DFT results

With a mean-field microkinetic model on r²SCAN+rVV10//rev-vdW-DF2 (worse than guessing on published processes), we obtain for thermal ALD Ir on Ir(111), pulse sequence Ir(CH2CHCH2)3 → 1,3-cyclohexadiene (doses: 10 Pa for 2 s then 100 Pa for 10 s, with 5 s purges, chd: 1,3-cyclohexadiene) (remark: this model missed its lab check; the precursor already loosens a ligand as it lands; the model has no sink for the precursor's carbon, so any that stays limits growth; no growth of Ir, with solid C favoured; that may be false, as this functional puts deposition too far uphill) a net Ir growth per cycle at 200 °C of 0.00 atoms/nm², a net Ir growth per cycle at 300 °C of 0.00 atoms/nm² and a net Ir growth per cycle at 400 °C of 0.00 atoms/nm².